Calculations on PdNi2Sn4 [R-3m] with HSE06 yield a density of electronic states g(E) within roughly 0.4 eV on either side of the Fermi level of 0.292 states/eV per atom.